Simulation summary

[r²SCAN+rVV10 with HSE06 band edges] Fm-3m PbTe(100) on Aea2 Si2CN4(100): valence offset (film less substrate) = 2.52 eV, conduction offset (film less substrate) = -2.87 eV
[r²SCAN+rVV10 with HSE06 band edges] cubic GeTe(110) covered by GaSb(110): valence offset (film less substrate) = 0.0237 eV, conduction offset (film less substrate) = 0.357 eV
[r²SCAN+rVV10 with HSE06 band edges] Rb2PtS2(011) covered by MgO(100): valence offset (film less substrate) = -2.21 eV, conduction offset (film less substrate) = 2.07 eV
[r²SCAN+rVV10 with HSE06 band edges] PbBi2S4(001) covered by LiF(100): valence offset (film less substrate) = -3.45 eV, conduction offset (film less substrate) = 7.12 eV
[r²SCAN+rVV10 with HSE06 band edges] Fd-3m MgAl2O4(110) on I4mm BaSrTi2O6(100) [perovskite (110)]: valence offset (film less substrate) = -0.457 eV, conduction offset (film less substrate) = 3.51 eV
[r²SCAN+rVV10 with HSE06 band edges] cubic CdS(111)A covered by CaAgP(10-10): valence offset (film less substrate) = 1.96 eV, conduction offset (film less substrate) = -0.00394 eV
[r²SCAN+rVV10 with HSE06 band edges] TiNiSn(100) covered by AgBr(100): valence offset (film less substrate) = -1.49 eV, conduction offset (film less substrate) = -0.139 eV
[r²SCAN+rVV10 with HSE06 band edges] Si3Ge(112) [diamond structure (110)] covered by Ge(110): valence offset (film less substrate) = 0.654 eV, conduction offset (film less substrate) = 0.500 eV
[r²SCAN+rVV10 with HSE06 band edges] SrGd2O4(001) covered by KCl(110), fit 2 (remark: 4f levels left out): valence offset (film less substrate) = -1.65 eV, conduction offset (film less substrate) = -0.144 eV
[r²SCAN+rVV10 with HSE06 band edges] Fm-3m SnTe(100) on F-43m InSb(100), fit 2: valence offset (film less substrate) = 0.220 eV, conduction offset (film less substrate) = 0.386 eV
[r²SCAN+rVV10 with HSE06 band edges] LaBO3(011) covered by Li2O(111): valence offset (film less substrate) = 0.700 eV, conduction offset (film less substrate) = 0.633 eV
[r²SCAN+rVV10 with HSE06 band edges] Si(100) covered by Pb2ZrTiO6(100) [perovskite (110)]: valence offset (film less substrate) = -2.21 eV
[r²SCAN+rVV10 with HSE06 band edges] BiScO3(010) covered by ZnSe(110): valence offset (film less substrate) = 1.29 eV, conduction offset (film less substrate) = 0.0495 eV
[r²SCAN+rVV10 with HSE06 band edges] CaWO4(101) covered by monoclinic BiVO4(11-1), fit 2: valence offset (film less substrate) = 1.14 eV, conduction offset (film less substrate) = -1.30 eV
[r²SCAN+rVV10 with HSE06 band edges] Ta3N5(001) covered by BaSb2O6(10-11): valence offset (film less substrate) = -2.57 eV, conduction offset (film less substrate) = 0.0630 eV
[r²SCAN+rVV10 with HSE06 band edges] P63mc GaN(11-20) on R-3c Ga2O3(01-12): valence offset (film less substrate) = 1.57 eV, conduction offset (film less substrate) = 0.135 eV [observed: the interface of Ga2O3 with GaN: conduction band offset = 0.1 eV (in size, 298 K, beta-Ga2O3 formed by thermal oxidation of GaN); the interface of GaN with Ga2O3: valence band offset = 1.4 eV (GaN's edge is the higher, polycrystalline Ga2O3, by oxidation, XPS Kraut method)]
[r²SCAN+rVV10 with HSE06 band edges] RbLaO2(10-14) covered by CaTiO3(010): valence offset (film less substrate) = 0.104 eV, conduction offset (film less substrate) = -0.715 eV
[r²SCAN+rVV10 with HSE06 band edges] Se(10-10) covered by ZnTe(111)A, fit 2: valence offset (film less substrate) = 0.911 eV, conduction offset (film less substrate) = 1.37 eV
[r²SCAN+rVV10 with HSE06 band edges] Ge2Sb2Te5(0001) covered by Sb2Te2Se(0001): valence offset (film less substrate) = -0.0640 eV, conduction offset (film less substrate) = -0.190 eV
[r²SCAN+rVV10 with HSE06 band edges] MgH2(110) covered by hexagonal CdS(11-20): valence offset (film less substrate) = 0.952 eV, conduction offset (film less substrate) = -1.74 eV
[r²SCAN+rVV10 with HSE06 band edges] I41/amd CaCrO4(100) on I41/amd GdVO4(100) (remark: 4f levels left out): valence offset (film less substrate) = -0.156 eV, conduction offset (film less substrate) = -1.06 eV
[r²SCAN+rVV10 with HSE06 band edges] LiC(112) covered by hexagonal CdS(11-20): valence offset (film less substrate) = 1.69 eV, conduction offset (film less substrate) = -0.760 eV
[r²SCAN+rVV10 with HSE06 band edges] Sb2Se3(100) covered by AgI(110): valence offset (film less substrate) = -0.0830 eV, conduction offset (film less substrate) = 0.852 eV
[r²SCAN+rVV10 with HSE06 band edges] rhombohedral LaAlO3(0001) covered by YAlO3(110), fit 3: valence offset (film less substrate) = -0.347 eV, conduction offset (film less substrate) = 1.76 eV